* K$_2$Cu$_4$Nb$_2$TeSe$_7$ (#1), middle impurity pair: HSEsol (remark: doubtful: it includes the strain energy of another functional's geometry) pair association energy (negative favors association) -0.025 eV
* YRuSn$_3$(100) surface (#107), t$_{film}$ = 4.7 Å: LDA (remark: doubtful: the cells may differ in a second way, such as a distortion that only some of them made, so their differences needn't come from the stated change) E$_{vac}$ − E$_F$ 4.34 eV
* Zr2ZnAl (Amm2), (010) surface, 10.1 Å film: MACE-MPA-0 (machine-learned potential) surface energy γ 1.59 J/m2
* TiVO$_4$ (#11): PBEsol+SOC magnetic moment 0.17 μ_B/atom